r²SCAN gives Ir2B3 (P63/mmc) an atomic volume of 10.2 Å³ per atom.